r²SCAN and r²SCAN+rVV10 predicts that Sr$_5$P$_4$ (No. 64) has an electronic permittivity of 7.36, an ionic permittivity of 9.86, a refractive index of 2.71, a birefringence of 0.028, a reflectance below the gap of 0.213 and an electronic polarisability of 40.2 Å³ per formula unit.

DFT-HSE06 predicts that RbHSO$_4$ (No. 14) has an electronic permittivity of 2.17, a refractive index of 1.47, a birefringence of 0.047, a reflectance below the gap of 0.037 and an electronic polarisability of 6.90 Å³ per formula unit. In the lab, it shows a refractive index of 1.473 (at 589 nm, only one index listed).

r²SCAN and r²SCAN+rVV10 gives TlSn$_2$Br$_5$ (No. 140) an electronic permittivity of 5.66, a refractive index of 2.38, a birefringence of 0.220, a reflectance below the gap of 0.166, an electronic polarisability of 35.6 Å³ per formula unit and a highest polar longitudinal frequency of 184 cm-1.

DFT-HSE06 predicts that MgAl$_2$SiN$_4$ (No. 121) has an electronic permittivity of 4.15, a refractive index of 2.04, a birefringence of 0.033, a reflectance below the gap of 0.116 and an electronic polarisability of 10.3 Å³ per formula unit.

DFT-r2SCAN gives Hf3SiO8 (P-43m) an electronic permittivity of 4.41, an ionic permittivity of 13.9, a refractive index of 2.10, a birefringence of 0.000, a reflectance below the gap of 0.126 and an electronic polarisability of 15.9 Å³ per formula unit.

r²SCAN and r²SCAN+rVV10 predicts that Ca$_5$Se$_4$S (No. 71) has an electronic permittivity of 5.01, an ionic permittivity of 5.83, a refractive index of 2.24, a birefringence of 0.001, a reflectance below the gap of 0.146 and an electronic polarisability of 34.4 Å³ per formula unit.

DFT-HSE06 predicts that distorted trirutile CrTa$_2$O$_6$ has an electronic permittivity of 5.63, a refractive index of 2.37, a birefringence of 0.043, a reflectance below the gap of 0.166 and an electronic polarisability of 15.1 Å³ per formula unit.

r²SCAN and r²SCAN+rVV10 predicts that TlSe-type TlInTe$_2$ has an electronic permittivity of 11.2, an ionic permittivity of 18.9, a refractive index of 3.35, a birefringence of 0.189, a reflectance below the gap of 0.292 and an electronic polarisability of 24.2 Å³ per formula unit.

r²SCAN+U+rVV10 and HSE06 predicts that C4H20MnN2O10S2 (P-1) has an electronic permittivity of 2.49, an ionic permittivity of 2.87, a refractive index of 1.58, a birefringence of 0.052, a reflectance below the gap of 0.050 and an electronic polarisability of 25.9 Å³ per formula unit.

DFT-HSE06 predicts that Mg$_2$Te$_3$O$_8$ (No. 15) has an electronic permittivity of 3.56, a refractive index of 1.89, a birefringence of 0.244, a reflectance below the gap of 0.094 and an electronic polarisability of 20.9 Å³ per formula unit.

r²SCAN and HSE06 gives pyrochlore Cd$_2$Ru$_2$O$_7$ an electronic permittivity of 9.86, an ionic permittivity of 28.1, a refractive index of 3.14, a birefringence of 0.000, a reflectance below the gap of 0.267 and an electronic polarisability of 23.2 Å³ per formula unit.

DFT-HSE06 predicts that MgZnCo$_4$S$_8$ (No. 216) has an electronic permittivity of 8.79, a refractive index of 2.97, a birefringence of 0.000, a reflectance below the gap of 0.246 and an electronic polarisability of 39.0 Å³ per formula unit.